According to EAM (force field), CoFeNiPd [Pmmm, No. 47] has a V/N of 12.3 Å3/atom.